Simulation summary

Calculations on an O atom (in ClMoO2; bonded to Mo, and to Cu of the surface) of the adsorbed product of the step MoO2Cl2 → MoO2Cl* + Cl* on clean Cu(110) (coverage 0.93 per nm²) with r2SCAN on r2SCAN+rVV10 geometries (remark: not fully relaxed in its magnetic state; the product may have lower forms) yield a ground-state q_Bader(O) of -0.90 e, an atoms-in-molecules (AIM) charge on O with the core vacancy present and its charge counted of -0.65 e and an adsorbate Bader electron gain in the core-hole state (overstates charge transfer) of 0.86.
Calculations on a surface O atom (bonded to 2 Zr, and to Ta of the adsorbate; level with the adsorbate-free surface's top heavy atom; one of 2 alike) beside the adsorbed product of the step O-H* + Ta(NMe2)5 → O-Ta(NMe2)4* + HNMe2 on hydroxylated m-ZrO₂(001) slab with 7.5 bridge-bonded OH per nm² of surface (coverage 0.93 per nm²) with r2SCAN on r2SCAN+rVV10 geometries (remark: the product may have lower forms) yield a ground-state q_Bader(O) of -1.27 e, an atoms-in-molecules (AIM) charge on O with the core vacancy present and its charge counted of -0.80 e and a max–min spread in initial-state O 1s chemical shifts among like atoms of 0.23 eV.
Calculations on a surface O atom (bonded to H, and to Si of the adsorbate; accepting an H bond from O; 0.4 Å above the adsorbate-free surface's top heavy atom) beside reacted Si2H6 (split into H3OSi (with OH from the slab, on Ge) and H4Si (with no bond to the surface)) on (OH + H)/Ge(100)-(2×1) (one pair per dimer, all OH on one side of the row) (coverage 0.78 per nm²) with r2SCAN on r2SCAN+rVV10 geometries (remark: other products may be lower) yield a ground-state q_Bader(O) of -1.45 e and an atoms-in-molecules (AIM) charge on O with the core vacancy present and its charge counted of -0.90 e.
With r2SCAN meta-GGA, we obtain for the (N_O–F_O) defect complex in zircon-type hafnium silicate (charge 0) a QTAIM charge of a single O atom 5.0 Å away from the defect centre of -1.48 e and an O Bader charge averaged over 2 atoms located 5.4 Å from the center of the defect of -1.48 e.
Calculations on an O atom (in CH3AlClO3; bonded to 2 O) of the adsorbed product of the step O-AlMeCl* + O3 → O-AlCl(CH2-OOOH)* (earlier: AlMe2Cl monomer binds at O-H and loses Me as CH4) on low-cristobalite SiO₂ (101) facet terminated by single silanols at 4.9/nm² (coverage 0.61 per nm²) with r2SCAN on r2SCAN+rVV10 geometries (remark: the product may have lower forms) yield a ground-state q_Bader(O) of -0.03 e.
Calculations on a surface O atom (bonded to H and Hf, and to Si of the adsorbate; 0.2 Å above the adsorbate-free surface's top heavy atom) beside intact adsorbed SiMe2Cl2 on hydroxylated m-HfO₂(-111) with terminal and bridging OH coverages of 2.3 and 2.3 nm⁻² (coverage 0.76 per nm²) with r2SCAN on r2SCAN+rVV10 geometries (remark: partly dissociated, with a bond stretched by over 18%; at best metastable, as a reacted form is lower) yield a ground-state q_Bader(O) of -1.48 e and an atoms-in-molecules (AIM) charge on O with the core vacancy present and its charge counted of -0.94 e.
With r2SCAN on r2SCAN+rVV10 geometries, we obtain for an O atom (in C4H10AlO; bonded to C and Al, and to Ti of the surface) of the adsorbed product of the step AlMe2(OiPr) → AlMe(OiPr)* + Me* on pristine TiN(100) (coverage 0.86 per nm²) (remark: the program warned about the relaxation's electronic state; the product may have lower forms; the hole is probably overscreened in this small cell) an atoms-in-molecules (AIM) charge on O with the core vacancy present and its charge counted of -0.81 e and an adsorbate Bader electron gain in the core-hole state (overstates charge transfer) of 0.39.
With r2SCAN meta-GGA, we obtain for the (Si_In–Ga_In) defect complex in bixbyite indium oxide (charge +1, on the In site with 6 O at 2.13 to 2.23 Å, atom: O with 1 Si at 1.69 Å and 3 In at 2.37 to 2.50 Å, 1.7 Å from the defect) an O Bader charge q (ground state) of -1.50 e and a Δq_Bader(O) relative to the pristine bulk of -0.21 e.
Calculations on the (Mg_Ti–Al_Ti) defect complex in antiferrodistortive strontium titanate (charge -1) with r2SCAN meta-GGA yield a QTAIM charge of a single O atom 1.0 Å away from the defect centre of -0.84 e, a Bader atomic charge of a single oxygen atom located 2.5 Å from the centre of the defect, ranked 3rd highest by value of 3 types at that distance of -1.46 e, a QTAIM charge on one O atom 2.5 Å away from the defect center (2nd highest of the 3 different values there) of -1.35 e, a q_Bader(O) for one atom at 2.5 Å from the defect center (maximum over the 3 site types there) of -0.85 e, a QTAIM charge of a single O atom 2.7 Å away from the defect centre of -1.35 e and a 2-atom average QTAIM charge for the lower-valued of 2 kinds of O site 2.8 Å from the defect centre of -1.40 e.
With r2SCAN meta-GGA, we obtain for Al on Zr's site next to Ta on Hf's site in HfZrO4 in Pc (polar orthorhombic phase, Hf and Zr in alternate (001) planes, charge 0, atom: O with 1 Ta at 1.94 Å, 1 Zr at 2.06 Å and 1 Hf at 2.17 Å, 1.9 Å from the defect) an O Bader charge q (ground state) of -1.23 e and a Δq_Bader(O) relative to the pristine bulk of 0.11 e.
Calculations on a surface O atom (bonded to H and 2 Zn; accepting an H bond from O; 0.2 Å above the adsorbate-free surface's top heavy atom) beside the adsorbed product of the step O-H* + SnMe(NMe2)3 → O-SnMe(NMe2)2* + HNMe2 on hydroxylated wurtzite ZnO(0001) (5.6 bridging OH/nm²) (coverage 0.92 per nm²) with r2SCAN on r2SCAN+rVV10 geometries (remark: the slab has an unscreened polarization field; the product may have lower forms) yield a ground-state q_Bader(O) of -1.27 e and an atoms-in-molecules (AIM) charge on O with the core vacancy present and its charge counted of -0.82 e.
Calculations on an O atom (bonded to 2 W at 1.99 to 2.11 Å and 1 Hf at 2.04 Å; 2.9 Å from the defect's centre; 1.3 Å outside the electrode's outer plane that the polarization points away from) at N on O's site (1.3 Å outside the electrode's outer plane that the polarization points away from) in a stack of orthorhombic Hf0.5Zr0.5O2 between W(001) electrodes with 6.0 more O per nm² with r2SCAN meta-GGA (remark: one small model of the interface; the stack has a lower, rebuilt form) yield a q_Bader(O) in the ground state of -1.25 e.
With r2SCAN (VASP), we obtain for O replacing Se at the I2 fault, (0001) plane, in cadmium selenide in P6₃mc, no. 186 (charge 0) a net atomic charge of O from Bader analysis, site nearest the fault plane of -1.2 e, a closest oxygen–cadmium contact at the position nearest the plane of the fault of 2.270 Å, an off-center displacement of O at the site closest to the fault plane of 0.00 Å, a QTAIM charge of O at a site remote from the fault of -1.2 e, a smallest oxygen–cadmium separation well away from the fault of 2.272 Å and an off-site shift Δr(O) at a site remote from the fault of 0.00 Å.
With r2SCAN on r2SCAN+rVV10 geometries, we obtain for a surface O atom (bonded to 2 Pt, and to Ru of the adsorbate; 0.3 Å above the adsorbate-free surface's top heavy atom) beside the adsorbed product of the step Ru(dmbd)(CO)3 → Ru(dmbd)(CO)2* + CO* (dmbd = 2,3-dimethylbutadiene) on (111) surface of platinum with 25% of its fcc hollows occupied by oxygen in a 2×2 superstructure (coverage 0.94 per nm²) (remark: the program warned about the relaxation's electronic state; the product may have lower forms) a ground-state q_Bader(O) of -0.78 e and an atoms-in-molecules (AIM) charge on O with the core vacancy present and its charge counted of -0.64 e.
With r2SCAN on r2SCAN+rVV10 geometries, we obtain for an O atom (in C3H7AlO; bonded to C and Al) of the adsorbed product of the step O-H* + O-AlMe(OiPr)* → (O)2Al(OiPr)* + CH4 (earlier: AlMe2(OiPr) monomer binds at O-H and loses Me as CH4) on a-Ta₂O₅ with OH coverage of 4.7 nm⁻² (coverage 0.79 per nm²) (remark: one small patch, and a learned potential made the glass; the surface is metastable, as it has a lower form; the product may have lower forms) a ground-state q_Bader(O) of -1.41 e, an atoms-in-molecules (AIM) charge on O with the core vacancy present and its charge counted of -0.77 e and an adsorbate Bader electron gain in the core-hole state (overstates charge transfer) of 0.13.
Calculations on Oᵢ diffusion in tantalum disilicide in P6₂22, no. 180 (at the highest saddle for diffusion in three dimensions, O next to 2 Si and 1 Ta) with r2SCAN meta-GGA yield a QTAIM atomic charge q(O) of -1.69 e and a QTAIM atomic basin volume of O of 9.3 Å^3.
Calculations on the (Si_Ga–In_Ga) defect complex in β-gallium oxide (charge +1, on the Ga site with 6 O at 1.94 to 2.07 Å and the Ga site with 4 O at 1.84 to 1.87 Å) with r2SCAN meta-GGA yield a QTAIM charge of a single O atom 2.8 Å away from the defect centre of -1.50 e, a Bader charge on a single O atom at 2.9 Å from the defect centre, the lower of 2 distinct values there of -1.51 e, a partial charge q from Bader analysis of one O atom 2.9 Å away from the defect center, the higher in signed value of 2 types there of -1.30 e, a QTAIM charge of a single O atom 3.2 Å away from the defect centre of -1.29 e, a QTAIM charge of a single O atom 3.3 Å away from the defect centre of -1.30 e and a QTAIM charge of a single Ga atom 3.6 Å away from the defect centre of 2.00 e.
Calculations on the (In_Sn–F_O) defect complex in romarchite (tin monoxide) (charge 0, atom: O with 3 Sn at 2.16 to 2.23 Å, 1 In at 2.41 Å and 1 F at 2.70 Å, 2.4 Å from the defect) with r2SCAN meta-GGA yield an O Bader charge q (ground state) of -1.30 e and a Δq_Bader(O) relative to the pristine bulk of 0.02 e.
Calculations on an O atom (bonded to C, and to 3 Co of the surface) of intact adsorbed CF3COOH on clean Co(0001) (coverage 1.19 per nm²) with r2SCAN on r2SCAN+rVV10 geometries yield a ground-state q_Bader(O) of -1.12 e, an atoms-in-molecules (AIM) charge on O with the core vacancy present and its charge counted of -0.74 e, a ground-state μ_spin(O) of 0.12 μ_B, an O local magnetic moment (spin part, with core hole) of 0.04 μ_B and an adsorbate Bader electron gain in the core-hole state (overstates charge transfer) of 0.67.
Calculations on a surface O atom (bonded to Ir, and to Mo of the adsorbate; 0.9 Å above the adsorbate-free surface's top heavy atom) beside reacted MoOCl4 (split into Cl3MoO (on Ir and O) and Cl (on Ir)) on (111) surface of iridium with 25% of its fcc hollows occupied by oxygen in a 2×2 superstructure (coverage 0.98 per nm²) with r2SCAN on r2SCAN+rVV10 geometries (remark: other products may be lower) yield a ground-state q_Bader(O) of -0.85 e and an atoms-in-molecules (AIM) charge on O with the core vacancy present and its charge counted of -0.63 e.
With r2SCAN meta-GGA, we obtain for the (V_O–Li_Be) defect complex in bromellite (beryllium oxide) (charge -1, atom: O with 3 Be at 1.58 Å and 1 Li at 1.83 Å, 1.8 Å from the defect) (remark: leaves out electrons in basins with no nucleus) an O Bader charge q (ground state) of -1.69 e and a Δq_Bader(O) relative to the pristine bulk of 0.03 e.
Calculations on an O atom (in C3H7AlO; bonded to C and Al, and to Ga of the surface) of the adsorbed product of the step O-H* + O-AlMe(OiPr)* → (O)2Al(OiPr)* + CH4 (earlier: AlMe2(OiPr) monomer binds at O-H and loses Me as CH4) on a-InGaZnO₄ with OH coverage of 6.9 nm⁻² (coverage 0.86 per nm²) with r2SCAN on r2SCAN+rVV10 geometries (remark: one small patch, and a learned potential made the glass; the surface is metastable, as it has a lower form; the product may have lower forms) yield a ground-state q_Bader(O) of -1.34 e, an atoms-in-molecules (AIM) charge on O with the core vacancy present and its charge counted of -0.79 e and an adsorbate Bader electron gain in the core-hole state (overstates charge transfer) of 0.23.
Calculations on an O atom (bonded to C and Si) of intact adsorbed SiPh(OMe)3 on a-Al₂O₃ with OH coverage of 7.2 nm⁻² (coverage 0.45 per nm²) with r2SCAN on r2SCAN+rVV10 geometries (remark: one small patch, and a learned potential made the glass; the surface is metastable, as it has a lower form) yield a ground-state q_Bader(O) of -1.38 e, an atoms-in-molecules (AIM) charge on O with the core vacancy present and its charge counted of -0.77 e and an adsorbate Bader electron gain in the core-hole state (overstates charge transfer) of 0.07.
With r2SCAN meta-GGA, we obtain for Tc on Ti's site in rutile TiO2 in P42/mnm (charge +3, atom: O with 1 Tc at 1.80 Å and 2 Ti at 2.14 Å, 1.8 Å from the defect) an O Bader charge q (ground state) of -0.97 e and a Δq_Bader(O) relative to the pristine bulk of 0.20 e.